Calculated properties

formula & system & theory & remark & thermochemical reaction threshold ΔE(0 K) [eV] \\
\hline
gas-phase ion-pair formation e⁻ + Ge(NMe2)4 → Ge(NMe2)3⁻ + NMe2⁺ (rearranged) + e⁻ & - & PBE0-D3(BJ)//ωB97X-D3(BJ) & not checked against measurements & 7.10 \\
gas-phase dissociative ionization e⁻ + ScCl3(OMe2) → ScCl3 + Me2O⁺ + 2 e⁻ & - & CCSD(T)//ωB97X-D3(BJ) & not checked against measurements & 11.57 \\
gas-phase dissociative ionization e⁻ + SeMe(OSiMe3) → SeMe⁺ + OSiMe3 + 2 e⁻ & - & CCSD(T)//ωB97X-D3(BJ) & not checked against measurements & 11.75 \\
gas-phase dissociative ionization e⁻ + SeCl(OtBu) → Se(OtBu) + Cl⁺ + 2 e⁻ & - & ωB97M-V//ωB97X-D3(BJ) & not checked against measurements & 15.61 \\
gas-phase dissociative electron attachment e⁻ + BPhCl2 → BCl2 + Ph⁻ & - & B2GP-PLYP-D3(BJ)//ωB97X-D3(BJ) & not checked against measurements & 4.07 \\
the gas-phase ion-pair formation e⁻ + MoO2Cl2(thf) → MoO2Cl2⁻ + THF⁺ + e⁻ & thf: tetrahydrofuran & B2GP-PLYP-D3(BJ)//ωB97X-D3(BJ) & not checked against measurements & 7.60 \\
gas-phase dissociative electron attachment e⁻ + Si(OMe)2(OEt) → Si(OMe)(OEt)⁻ + OCH3 & - & CCSD(T)//ωB97X-D3(BJ) & not checked against measurements & 3.07 \\
gas-phase dissociative electron attachment e⁻ + Ge(NHMe)(NEtMe) → Ge(NEtMe) + NHMe⁻ & - & CCSD(T)//ωB97X-D3(BJ) & not checked against measurements & 2.89 \\
gas-phase ion-pair formation e⁻ + Y(NMe2)2(OH) → Y(NMe2)(OH)⁺ + NMe2⁻ + e⁻ & - & PBE0-D3(BJ)//ωB97X-D3(BJ) & not checked against measurements & 8.29 \\
the gas-phase ion-pair formation e⁻ + Co(CF3)(CO)4 → Co(CF3)(CO)3⁻ + CO⁺ + e⁻ & - & B2GP-PLYP-D3(BJ)//ωB97X-D3(BJ) & not checked against measurements; the double hybrid and the other functionals disagree; spin-contaminated & 14.44 \\
gas-phase dissociative electron attachment e⁻ + ScCl3(OMe2) → ScCl2(OMe2)⁻ (as loosely held pieces) + Cl & - & ωB97M-V//ωB97X-D3(BJ) & not checked against measurements & 4.84 \\
gas-phase dissociative electron attachment e⁻ + LaH(iPr)2 → LaH(iPr)⁻ (rearranged) + iPr & - & B2GP-PLYP-D3(BJ)//ωB97X-D3(BJ) & not checked against measurements & 1.94 \\
the gas-phase ion-pair formation e⁻ + BMe2(hfac) → BMe(hfac)⁺ + CH3⁻ + e⁻ & hfac: hexafluoroacetylacetonato & r²SCAN-D4//ωB97X-D3(BJ) & not checked against measurements & 9.23 \\
the gas-phase ion-pair formation e⁻ + V(SMe)4 → V(SMe)3⁺ (rearranged) + SMe⁻ + e⁻ & - & ωB97M-V//ωB97X-D3(BJ) & not checked against measurements & 8.00 \\
gas-phase dissociative ionization e⁻ + RhCp(NCMe) → Rh(NCMe) + Cp⁺ + 2 e⁻ & NCMe: acetonitrile & ωB97M-V//ωB97X-D3(BJ) & not checked against measurements & 11.67 \\
the gas-phase dissociative ionization e⁻ + WHEt5 → WHEt4⁺ (rearranged) + C2H5 + 2 e⁻ & - & ωB97M-V//ωB97X-D3(BJ) & not checked against measurements; a ground state's spin is unsure & 7.76 \\
the gas-phase dissociative ionization e⁻ + Mg(OH)(dmap) → Mg(OH)⁺ + dmap + 2 e⁻ & dmap: 1-dimethylamino-2-propoxo & r²SCAN-D4//ωB97X-D3(BJ) & not checked against measurements & 11.91 \\
gas-phase dissociative electron attachment e⁻ + Hf(OMe)4(NCMe) → Hf(OMe)3(NCMe)⁻ + OCH3 & NCMe: acetonitrile & B2GP-PLYP-D3(BJ)//ωB97X-D3(BJ) & not checked against measurements & 2.94 \\
the gas-phase dissociative electron attachment e⁻ + MgCl(NiPr2) → Mg(NiPr2)⁻ + Cl & - & B2GP-PLYP-D3(BJ)//ωB97X-D3(BJ) & not checked against measurements & 3.97 \\
the gas-phase ion-pair formation e⁻ + InCl2(SMe) → InCl2⁻ + SMe⁺ (rearranged) + e⁻ & - & PBE0-D3(BJ)//ωB97X-D3(BJ) & not checked against measurements & 7.50 \\
gas-phase dissociative ionization e⁻ + AsH2(hmds) → AsH(hmds) + H⁺ + 2 e⁻ & hmds: bis(trimethylsilyl)amido & PBE0-D3(BJ)//ωB97X-D3(BJ) & not checked against measurements & 16.38 \\
the gas-phase dissociative electron attachment e⁻ + SeCl(OSiMe3) → Se(OSiMe3) + Cl⁻ & - & ωB97M-V//ωB97X-D3(BJ) & not checked against measurements & -0.95 \\
the gas-phase dissociative electron attachment e⁻ + ReCl5 → ReCl4 + Cl⁻ & - & CCSD(T)//ωB97X-D3(BJ) & not checked against measurements & -0.91 \\
gas-phase ion-pair formation e⁻ + MoO2Cl(NMe2) → MoO2Cl⁻ + NMe2⁺ (rearranged) + e⁻ & - & r²SCAN-D4//ωB97X-D3(BJ) & not checked against measurements; a ground state's spin is unsure & 7.29 \\